DFT results

## Al3PSb2 (Imm2, orthorhombic), +4.5% biaxial strain in the (001) plane
PBEsol+D3 results
ΔE vs. the undeformed cell: 26.93 meV/atom
half-trace of the in-plane stress tensor (compression negative): 3.516 GPa

## NaLi2BiI6 (R3), +3% biaxial strain in the (0001) plane
DFT-PBEsol results
ΔE vs. the undeformed cell: 5.296 meV/atom
half-trace of the in-plane stress tensor (compression negative): 0.788 GPa

## FrNa2AsS4 (I-42m, tetragonal), +2.25% biaxial strain in the (100) plane, other dimensions held
DFT-PBEsol results
ΔE vs. the undeformed cell: 4.201 meV/atom
half-trace of the in-plane stress tensor (compression negative): 1.006 GPa

## Cu2SiO3 (Cmc21), +0.8% biaxial strain in the (100) plane
r2SCAN+D3(BJ) results
ΔE vs. the undeformed cell: 1.723 meV/atom
half-trace of the in-plane stress tensor (compression negative): 2.791 GPa

## AlSiCN (P3m1), -1.2% biaxial strain in the (0001) plane
CHGNet 0.3.0+D3(BJ) (machine-learned potential) results
ΔE vs. the undeformed cell: 2.543 meV/atom
half-trace of the in-plane stress tensor (compression negative): -3.556 GPa

## Nb (Fddd), +1.5% biaxial strain in the (010) plane
DFT-r2SCAN results
remark: doubtful
ΔE vs. the undeformed cell: 4.482 meV/atom

## Ge2N2O (Imm2, orthorhombic), +1.6% biaxial strain in the (001) plane
DFT (LDA) results
ΔE vs. the undeformed cell: 4.482 meV/atom
half-trace of the in-plane stress tensor (compression negative): 3.362 GPa

## CsBeBrCl2 (Cc, monoclinic), +2.4% uniaxial strain along [100]
DFT-PBEsol results
ΔE vs. the undeformed cell: 0.880 meV/atom
uniaxial stress σ (positive in tension): 0.371 GPa

## K4SeSO6 (P3m1), -1% biaxial strain in the (0001) plane
r2SCAN+D3(BJ) results
ΔE vs. the undeformed cell: 0.764 meV/atom
half-trace of the in-plane stress tensor (compression negative): -0.686 GPa

## ordered CuIn0.5Ga0.5S2 (I-4, tetragonal), +1.8% shear strain between [001] and [110]
WC results
ΔE vs. the undeformed cell: 0.817 meV/atom
shear component of the stress tensor: 0.737 GPa

## ordered Hg0.4Zn0.6S0.4Te0.6 (R3m, rhombohedral), +1% biaxial strain in the (10-10) plane
PET-OMat-S (machine-learned potential) results
ΔE vs. the undeformed cell: 1.237 meV/atom
half-trace of the in-plane stress tensor (compression negative): 0.726 GPa

## ordered Na0.5Li0.5BeSb (P-3m1, trigonal), +2.4% uniaxial strain along [11-20]
PET-OMAD-S (machine-learned potential) results
ΔE vs. the undeformed cell: 2.844 meV/atom
uniaxial stress σ (positive in tension): 1.874 GPa

## TiSi4TaC6 (P3m1), +1.2% biaxial strain in the (10-10) plane
r2SCAN+SOC results
ΔE vs. the undeformed cell: 4.699 meV/atom
half-trace of the in-plane stress tensor (compression negative): 5.398 GPa

## Sr4Sb2O (I4mm, tetragonal), +2.4% biaxial strain in the (001) plane, other dimensions held
DFT-r2SCAN results
ΔE vs. the undeformed cell: 11.68 meV/atom
half-trace of the in-plane stress tensor (compression negative): 2.394 GPa

## CsPbCO3F (P-6m2, hexagonal), +1.5% biaxial strain in the (0001) plane
PBEsol+SOC results
ΔE vs. the undeformed cell: 2.300 meV/atom
half-trace of the in-plane stress tensor (compression negative): 1.351 GPa

## In2SnS (I-42d, tetragonal), +2.25% uniaxial strain along [110], other dimensions held
DFT-r2SCAN results
ΔE vs. the undeformed cell: 3.505 meV/atom
uniaxial stress σ (positive in tension): 1.573 GPa

## Al2PSb (R3m), -4.5% biaxial strain in the (10-10) plane, other dimensions held
DFT-PBEsol results
ΔE vs. the undeformed cell: 54.56 meV/atom
half-trace of the in-plane stress tensor (compression negative): -8.434 GPa

## sphalerite (zinc(II) sulfide), -2% uniaxial strain along [001]
SCAN+rVV10 results
ΔE vs. the undeformed cell: 1.502 meV/atom
uniaxial stress σ (positive in tension): -1.018 GPa

## ordered In0.5Al0.5N (R3m, rhombohedral), -1.5% biaxial strain in the (10-10) plane
DFT-r2SCAN results
ΔE vs. the undeformed cell: 6.456 meV/atom
half-trace of the in-plane stress tensor (compression negative): -5.134 GPa

## SrCO3 (strontium carbonate) (R3m, rhombohedral), +1.5% uniaxial strain along [0001]
SevenNet-0 (machine-learned potential) results
ΔE vs. the undeformed cell: 0.378 meV/atom
uniaxial stress σ (positive in tension): 0.601 GPa

## Cu2HgSnSe2Te2 (Fmm2), -1% uniaxial strain along [010]
DFT-HSE06 results
ΔE vs. the undeformed cell: 0.508 meV/atom
uniaxial stress σ (positive in tension): -0.590 GPa

## ordered Ge0.25Si0.75 (P-4m2, tetragonal), +2.4% uniaxial strain along [100]
DFT (LDA) results
ΔE vs. the undeformed cell: 5.398 meV/atom
uniaxial stress σ (positive in tension): 3.527 GPa

## GaSnSb (P-3m1, trigonal), -3% uniaxial strain along [1-100]
MACE-MPA-0 (machine-learned potential) results
ΔE vs. the undeformed cell: 4.033 meV/atom
uniaxial stress σ (positive in tension): -1.336 GPa

## InGa2P2Sb (Imm2, orthorhombic), -2.25% uniaxial strain along [010]
DFT-PBEsol results
ΔE vs. the undeformed cell: 3.944 meV/atom
uniaxial stress σ (positive in tension): -2.329 GPa